Crystal & Symmetry & Case & Theory & Remark & Result \\
\hline
monoclinic Ir₃Ni₃Ca₂Sr & P2 & - & r²SCAN & - & shear modulus 57 GPa; Young's modulus 150 GPa \\
Ta3NbRe4 & I4/mmm & (103) surface & r²SCAN & - & surface energy 3.74 J/m2 \\
apatite-type V₃CuSr₅O₁₃ & P6₃/m & - & r²SCAN & - & theoretical band gap 2.18 eV \\
trigonal CrGaS₃ (101̄1) & P31c & - & r²SCAN+rVV10 & perhaps lowered by a distortion & surface energy 0.93 J/m2 \\